DFT results

## CsHgSbTe₃ (space group P2₁/m)
r2SCAN meta-GGA results
incompressibility: 13 GPa